Computed values

Task: estimate the DD-RSH-CAM result for Ag on Y's site in cubic Y2O3 (Ia-3) (on the 8a site with 6 O neighbours at a mean 2.28 Å).
Answer: minimum Ag–O interatomic distance in charge state +2 2.02 Å, magnitude of the Ag displacement from its lattice site for defect charge +2 0.00 Å, minimum Ag–O interatomic distance in charge state +1 2.05 Å, magnitude of the Ag displacement from its lattice site for defect charge +1 0.01 Å, minimum Ag–O interatomic distance in charge state 0 2.26 Å and magnitude of the Ag displacement from its lattice site for defect charge 0 0.00 Å

Task: estimate the optB88-vdW//rev-vdW-DF2 result for the reaction Mo((CH3)3CN)2(N(CH3)2)2(g) + 4 SiH3Cl(g) → MoSi2(s) + 2 CH3C(CH2)CH3(g) + 2 CH3NCH2(g) + 2 SiCl2(g) + 8 H2(g) + N2(g) (remark: this method missed its lab check, putting depositions too far uphill).
Answer: E_elec(products) − E_elec(reactants) 5.32 eV, Gibbs free energy of reaction at 200 °C and 1 bar partial pressure of each gas -2.07 eV, Gibbs free energy of reaction at 300 °C and 1 bar partial pressure of each gas -3.39 eV and Gibbs free energy of reaction at 400 °C and 1 bar partial pressure of each gas -4.72 eV

Task: estimate the scalar-relativistic PBE0 result for an isolated pair of neutral As and Au atoms (lowest electronic state found, relative to the separate atoms) (remark: not checked against measurements).
Answer: interatomic potential at 0.35 Å 8953.0 eV, interatomic potential at 0.4 Å 6151.4 eV, interatomic potential at 0.45 Å 4344.6 eV, interatomic potential at 0.5 Å 3102.9 eV, interatomic potential at 0.6 Å 1628.3 eV and interatomic potential at 0.7 Å 918.2 eV

Q: What does r²SCAN give for a molecule of N2 occupying an interstice in an amorphous oxide of Ga and Zn in the atomic ratio 1:5 (charge 0, as an N2 molecule, with N bonded to no metal, and N bonded to Zn at 2.37 Å) (remark: a learned potential made the glass)?
A: The distance between the two bonded nitrogen atoms is 1.098 Å, the highest defect-mode frequency in the harmonic, fixed-host approximation is 2340 1/cm and the Bader charge averaged over those N atoms is -0.06 e.

Task: estimate the B3LYP-D4/C-PCM result for the aqueous oxidation of the Si-P bond of SiH2(OH)-PH2 (a cluster model of phosphorus-doped silicon) by peracetic acid (3 further explicit waters, etchant at 1 mol/L, multistep oxidation) (remark: this method missed its lab check; B3LYP-D4 and ωB97M-V disagree, so the saddle may be misplaced).
Answer: ΔG at 25 °C from the lower to the upper of the two points defining the ωB97M-V barrier 58.4 kJ/mol

Q: What does B3LYP-D4/C-PCM with no outer waters give for aqueous C3H5NO2S²⁻ (singlet; ligand, in any protonation state: L-cysteinate)?
A: The harmonic wavenumber of the highest-frequency mode is 3515 1/cm.

Task: estimate the HSE06 (relaxed in HSE06) result for oxygen vacancy in amorphous mixed In–Zn oxide, metal ratio In:Zn = 1:1 (mean over samples, Fermi level at the conduction band minimum, against ½O2) (remark: a learned potential made the glass; not checked against measurements).
Answer: formation energy of the most stable site plus percolation barrier for migration, charge +2 2.83 eV

Q: What does r2SCAN on r2SCAN+rVV10 geometries give for one NO molecule in Si4O5N2 with an amorphous structure (at one cell's lowest site, centred 2.94 Å from the nearest atom of the undisturbed glass, closest contact N to O 2.77 Å) (remark: not checked against measurements; a learned potential made the glass; the search can miss sites where the gas takes an electron or reacts)?
A: The insertion energy (from the gas phase, negative when bound) is -0.12 eV.

Task: estimate the r2SCAN on HSE06 geometries result for interstitial W in monoclinic HfO2 (P21/c) (charge +3, spin 1/2, about C1 symmetry).
Answer: sum of Hf atomic spin populations 0.11 electrons, sum of O atomic spin populations 0.29 electrons and sum of W atomic spin populations 0.60 electrons

Task: estimate the rev-vdW-DF2//r2SCAN+rVV10 result for the etch step (*O)2SiF2 + CHF3(g) → (*O)SiF3 + *OCHF2 (CHF3 breaking the Si-O back bond) on hydroxylated α-quartz SiO2(0001) (9.7 geminal silanols/nm²) (1.44 nm² cell) (remark: r2SCAN+rVV10 missed its lab check on barriers).
Answer: intrinsic activation barrier (referenced to the adsorbed reactants) 2.84 eV, transition-state energy relative to the separated reactants 2.55 eV and ΔE‡_rev 0.93 eV

Q: What does B2GP-PLYP-D3(BJ)//ωB97X-D3(BJ) give for the gas-phase ion-pair process e⁻ + Mg(CF3)2 → Mg(CF3)⁺ + CF3⁻ + e⁻ (remark: not checked against measurements)?
A: The 0 K thermochemical limit for the reaction is 8.58 eV.

Task: estimate the rev-vdW-DF2 result for COOH(ads) → CO2(ads) + H(ads) on Mo(110) at an O precoverage of 10.7 nm⁻² (1.12 nm² cell) (remark: the layer has a lower arrangement that the search missed; the barrier may be far too high, as the path may not begin at the reactant's lowest pose; the layer rearranges into a higher form than its reference, and a lower one may exist).
Answer: TS O···H distance (bond cleavage) 1.32 Å, TS imaginary mode frequency with a frozen slab (absolute value) 1492 1/cm, net Bader charge of the adsorbate at the transition state -1.16 e and ΔE_ZPE‡ for the forward reaction -0.20 eV

Task: estimate the r2SCAN with a full core hole result for an O atom (neighbours Ga at 1.91 Å (which has 5 O), Zn at 1.92 Å (4 O), In at 2.09 Å (6 O), Zn at 2.43 Å (5 O)) in a-InGaZnO (In:Ga:Zn = 1:1:2) (defect-free, quenched sample 3, 1 eV broadening, energy scale calibrated to ZnO's measured peak) (remark: not checked against measurements; a learned potential made the glass).
Answer: σ_peak (O K-edge absorption, 1st of 4 peaks) 0.83 Mb, O K-edge absorption cross section at the 2nd of 4 peaks 0.71 Mb, σ_abs at the 3rd of 4 O K-edge peaks 0.97 Mb and cross section at the 4th of 4 maxima in the O K-edge XANES 0.34 Mb

Q: What does r2SCAN on r2SCAN+rVV10 geometries give for the reaction Si-O + H2O → Si-OH + H-O of one molecule with one Si-O bond in amorphous ZrSiO4 (at one 1.67 Å bond picked for a low transition state, with the attacked Si bonded to 4 O, and the leaving O to 1 Si and 2 Zr at angles of 98° and 105° to the bond) (remark: the same calculation in r2SCAN+rVV10 missed its lab check on reaction energies; a learned potential made the glass; the search is unsure in glasses with a metal)?
A: The energy of the product minus that of the free molecule plus the empty glass is -0.38 eV.

Q: What does HSE06 on r2SCAN+rVV10 geometries give for (Sc_Ga, V_N) defect pair at the 180° domain wall parallel to (10-10) in hexagonal wurtzite GaN (the zigzag inversion boundary IDB*, charge +1, defect at (0.333, 0.667, 0) and (0.333, 0.667, -0.5) of the non-polar parent's cell, one defect per 99 Å² of wall, wall moving held flat) (remark: not checked against measurements)?
A: The E_b of the pristine domain wall (same wall area) is 3.425 eV.

Q: What does r²SCAN give for interstitial Si in Ni2Si (Pnma) (remark: not checked against measurements; its lowest form is Si on Ni's site plus Ni interstitial)?
A: The migration volume along b is 2.5 Å^3, the effective attempt frequency ν* from the Vineyard formula, b direction is 3.3 THz and the unstable-mode frequency (magnitude) at the saddle point for diffusion along the b axis is 2.1 THz.

Task: estimate the ωB97M-V without VV10//ωB97X-D3(BJ) result for gaseous CH2(SiH3)2 (name: 1,3-disilapropane).
Answer: electric dipole moment 0.89 D and static electronic polarizability (α_xx + α_yy + α_zz)/3 10.2 Å^3

Task: estimate the r2SCAN-D4/SMD//B3LYP-D4 result for Si-Ge bond breaking by HF(aq) in SiGe modeled as a SiH2F-GeH3 cluster (3 further explicit waters, etchant at 1 mol/L, associative path) (remark: this method missed its lab check; the change with temperature is unreliable; ωB97M-V's barriers for Ge and SiGe are far above those from measured etch rates).
Answer: log10 of the per-bond transition state theory rate in s⁻¹ at 80 °C in 1 M etchant 2.1

Task: estimate the r2SCAN+rVV10//rev-vdW-DF2 result for atomic F adsorbed on Co/Si-terminated CoSi(100) (remark: the same calculation in rev-vdW-DF2 missed its lab check on binding energies; the slab's lower magnetic state isn't used).
Answer: Gibbs free energy change on adsorption (harmonic) at 200 °C and 10 Pa -3.93 eV, Gibbs free energy change on adsorption (harmonic) at 300 °C and 10 Pa -3.72 eV and Gibbs free energy change on adsorption (harmonic) at 400 °C and 10 Pa -3.52 eV

Q: What does r2SCAN with spin–orbit coupling + Boltzmann transport with a constant mean free path give for BaAg2Sn2 (I4/mmm) (r2SCAN structure) (remark: the same calculation in r2SCAN missed its lab check)?
A: The ordinary R_H at 295 K (H ∥ a, low-field limit, negative if electron-like) is 1.00 ×10⁻¹⁰ m³/C, the low-field ordinary Hall coefficient R_H at 295 K for B ∥ c is -0.601 ×10⁻¹⁰ m³/C and the orientationally averaged weak-field ordinary Hall coefficient at 295 K is 0.466 ×10⁻¹⁰ m³/C.

Q: What does ωB97X-D3(BJ) give for the formation of IrHCl4 from IrCl3 and HCl by gas-phase oxidative addition?
A: The Hirshfeld atomic charge on iridium in reactant 1 is 0.28 e, the r(Cl-H) for the reacting bond of reactant 2 is 1.28 Å, the Mayer bond order of the reacting Cl-H bond in the second reactant is 0.99 and the Hirshfeld atomic charge q(Cl) in the second reactant is -0.13 e.

Task: estimate the DFT-LDA result for rutile TiO2 with 1 Al for Ti and 1 interstitial H in 8 formula units (lowest arrangement found, (001) film at 0% biaxial strain, space group P1, the ideal rutile cell's axes a ≤ b, single domain at 0 K and fixed strain) (remark: the same calculation in r2SCAN+rVV10 missed its lab check; undoped rutile TiO2 comes out much too soft).
Answer: lowest eigenvalue of ε(0) 73.0, second-largest principal static dielectric constant 122 and max. principal static k-value 159

Q: What does B2GP-PLYP-D3(BJ)//ωB97X-D3(BJ) give for the gas-phase ion-pair formation e⁻ + SiMe3(OtBu) → SiMe2(OtBu)⁺ + CH3⁻ + e⁻ (remark: not checked against measurements)?
A: The 0 K thermochemical limit for the reaction is 9.58 eV.

Task: estimate the HSE06//r2SCAN+rVV10 result for the removal of one surface atom as GeBr4(g) on Si0.5Ge0.5(100)-(2×1), with one H on each dimer atom, after replacing 4.9 H per nm² by Br (1.23 nm² cell) (remark: not checked against measurements; an upper bound; one random arrangement of the alloy).
Answer: energy required for removal at the least strongly held site found, any ligands being taken from the surface 6.36 eV

Q: What does PBEsol on rescaled r2SCAN geometries give for the W_Cu + B_i defect complex in Cu (Fm-3m, #225) (108-site supercell, 4.12 Å apart, sharing 1 host neighbour, B beside 6 Cu) (remark: not checked against measurements; the lone B has another site of nearly the same energy)?
A: The binding energy (positive for attraction) is 0.007 eV.

Q: What does rev-vdW-DF2 give for Mo in place of one N atom in the top plane of the TiN(100) surface (Mo relaxes off the site) (remark: this method missed its lab check on pure metals)?
A: The substitution energy (Mo taken from solid Mo, N returned to gaseous NH3 minus 3/2 H2) is 5.12 eV and the E_seg (vs. equivalent site 4.3 Å deep, negative when this site is preferred) is -4.90 eV.

Task: estimate the CCSD(T)//ωB97X-D3(BJ) result for the gas-phase electron-impact dissociative ionization ReBr + e⁻ → Re⁺ + Br + 2e⁻ (remark: not checked against measurements; a ground state's spin is unsure).
Answer: 0 K thermochemical limit for the reaction 10.22 eV

Task: estimate the HSE result for intact Zn–O bond near the amorphous Al2O3/amorphous InGaZn4O7 interface (0.1 Å into the amorphous InGaZn4O7 from interface 2, total charge 0, reaction: Zn-O + H2 → Zn-H + H-O) (remark: one path at one site in one model; not checked against measurements).
Answer: activation energy of the forward reaction 0.92 eV, activation energy for the reverse reaction, E_a,r 1.14 eV and energy difference between final and initial states, E_f − E_i -0.22 eV

Task: estimate the PBEsol ΔSCF on r2SCAN+rVV10 geometries result for a C atom (in C5HF6O2; bonded to 3 F and C; one of 2 alike) of reacted hexafluoroacetylacetone (enol) (split into C5HF6O2 (on Zr) and H (on O)) on OH-terminated m-ZrO2(-111) (4.5 bridging OH nm⁻²) (coverage 0.75 per nm²) (remark: not checked against measurements; other products may be lower).
Answer: shift in C 1s binding energy from that of C bonded to 3 F and C in hexafluoroacetylacetone vapor (1.32, 1.34, 1.35 and 1.54 Å from its non-hydrogen neighbors) -1.35 eV

Q: What does LAK on r2SCAN geometries give for an In atom (bonded to 5 O; 3.92 Å from the defect) at an O vacancy holding one H (charge -1; as H on metal; the missing O was bonded to 3 In; nearest metals In at 2.0 Å, In at 2.6 Å, In at 2.9 Å, Zn at 3.1 Å and In at 3.6 Å) in reduced-density amorphous InGaZnO4 (ρ = 4.75 g cm⁻³) (remark: such values missed their lab check, which had only other elements; a learned potential made the glass; metals trap two of the electrons, and in HSE06 such forms are almost never as stable as charge +1)?
A: The ¹¹⁵In quadrupolar coupling constant C_Q is 231 MHz.

Q: What does PBEsol + Landauer transport give for the Cu-doped Σ9 (221)[1-10] symmetric tilt grain boundary in fcc Rh (substituting for Rh, 2.31 solute atoms per nm²) (remark: the same calculation in r2SCAN missed its lab check on pure metals' clean boundaries; may not be converged)?
A: The impurity-induced excess boundary resistance (resistance × area) is 0.083 fΩ m², the areal resistance is 0.490 fΩ m², the mean reflection coefficient for electrons is 52.4 % and the conductance per area from the Landauer formula is 1.069 ×10¹⁵ S/m².

Task: estimate the ωB97M-V//ωB97X-D3(BJ) result for the gas-phase dissociative ionization e⁻ + InH(NH2)2 → InH(NH2) + NH2⁺ + 2 e⁻ (remark: not checked against measurements).
Answer: 0 K thermochemical limit for the reaction 14.30 eV